Computed values

| Compound | Space group | Method | Remark | Energy of mixing from EuRu2Si2 and EuCo2Si2 in the I4/mmm structure [meV/atom] |
|---|---|---|---|---|
| Co1 Eu1 Ru1 Si2 | I-4m2 | optB86b-vdW+U | doubtful: it includes the strain energy of another functional's geometry | 1.808 |